Crystal; Symmetry; Theory; Result
monoclinic Au2Cs3Br11; P21/c, no. 14; r²SCAN+rVV10; "hole effective mass along the a axis 6.5 m₀; mh* (∥ b) 24 m₀; out-of-plane hole effective mass (⊥ ab) 43 m₀"
monoclinic RhPt2Te6; C2/m, no. 12; r²SCAN+rVV10; "450 nm reflectance 47 %; 550 nm reflectance 48 %; 633 nm reflectance 47 %; 650 nm reflectance 47 %"